Calculated properties

- orthorhombic MgGeN2 (space group Pna21): r²SCAN's harmonic phonons, and in part a learned potential's expansion of a structure that it relaxed and DFT didn't zero-point renormalization of the band gap (r2SCAN phonons) -349 meV, vibrational correction to the static bandgap at room temperature from r2SCAN lattice dynamics -436 meV, dE_g/dT near 300 K (r2SCAN phonons) -0.567 meV/K
- Ca₃Au (space group Pm3̄m, cubic): r2SCAN rms group velocity of electrons at the Fermi energy 2.76 10⁵ m/s
- Zr₄CoGa₃ (space group Pmm2, orthorhombic), (110) facet: r2SCAN surface energy 1.72 J/m^2
- monoclinic rubidium tantalate (space group C2/m, monoclinic): r2SCAN ρ 6.27 g/cm3, energy above the convex hull of competing phases -14 meV atom⁻¹, cohesive energy 6.30 eV/atom
- Ba₂Au₃Si (space group Imm2, orthorhombic), spin-orbit: if heavy: the Boltzmann equation for a metal (on r²SCAN's electron-phonon coupling, with PBEsol's spin-orbit correction) phonon-limited electrical resistivity at room temperature 67.87 uOhm cm, phonon-limited resistivity at room temperature along the most conductive direction (r2SCAN, with any spin-orbit correction) 36.81 uOhm cm, resistivity anisotropy ρ_max/ρ_min (r2SCAN, with any spin-orbit correction) 12.39, r2SCAN electron mean free path at room temperature, including any spin-orbit correction 5.2 nm, r2SCAN Drude scattering time τ of electrons at room temperature, including any SOC correction 9.9 fs, electrical resistivity of a square nanowire 8 nm wide at room temperature (r2SCAN, with any SOC correction) 49.5 uOhm cm
- inverse perovskite Sc₃InC: r2SCAN magnetic moment 0.00 Bohr magnetons per atom
- cadmium telluride (space group F4̄3m, cubic), temperature: 300: Boltzmann equation in PET-MAD, on a structure that the potential relaxed and DFT didn't average phonon thermal conductivity at room temperature from Boltzmann transport with an ML potential 5.54 W/(m K), lattice thermal conductivity along the most conductive direction at room temperature from the Boltzmann transport equation with a machine-learned potential 5.54 W/(m K), LTC in the most thermally resistive direction at room temperature from the phonon Boltzmann equation with MLIP force constants 5.54 W/(m K), lattice thermal conductivity anisotropy ratio κ_max/κ_min at room temperature (BTE, machine-learned potential) 1.00, average isotopically pure lattice thermal conductivity at room temperature (BTE, machine-learning potential) 5.67 W/(m K), phonon ⟨Γ/ω⟩ at room temperature (MLIP, BTE) 3.13 %; vs experimental value: thermal conductivity 0.06 W/(cm K) (zincblende)
- MgNi₁₂Al₃ (space group P4/mmm, tetragonal): r2SCAN ρ 7.54 g/cm3, energy above the convex hull of competing phases 24 meV atom⁻¹, cohesive energy 4.60 eV/atom, electronic DOS g(E_F) 0.50 per eV per atom
- Rb₂HgAsI₆ (space group Fm3̄m, cubic): G₀W₀@r²SCAN G0W0 band narrowing at the Fermi level (r2SCAN starting point) -5 %, width of the occupied bands in r²SCAN-based single-shot GW 6.14 eV, quasiparticle renormalization factor Z at E_F from G₀W₀ on top of r²SCAN 0.698
- BaCd₂O₃ (space group Imm2, orthorhombic), (110) facet: r2SCAN surface energy 0.81 J/m^2
- MnFe₂Ga₃ (space group P4/mmm, tetragonal): r2SCAN average volume per atom 13.5 A^3/atom
- Ta₅W₄ (space group I4/mmm, tetragonal): r²SCAN+rVV10 hyperbolic bandwidth 0.00 eV, CIELAB chroma 2, CIE L* 78, color coordinate a* 0.00, b* value 2, minimum plasma frequency over polarization directions 5.50 eV
- Ba2NiRuO6 (space group P-3m1): r2SCAN highest magnetic moment on any atom 1.71 μ_B, net magnetization 0.36 T, magnitude of the spin polarization at the Fermi level 100 %, min(E_non-FM) − E_FM 15 meV per magnetic atom
- SbAs₃Te₆ (space group P2₁/m, monoclinic): phonons at Γ and the response to a field (r²SCAN+rVV10) total (electronic + ionic) dielectric constant passed to AMSET 71.8, effective PO phonon energy ħω_PO 12 meV
- Hf₄RhHg (space group P4/mmm, tetragonal), (001) facet: PBEsol surface energy 1.53 J/m^2
- Hf₂PtCu (space group P2₁/m, monoclinic): r2SCAN formation energy from the elements -0.70 eV/atom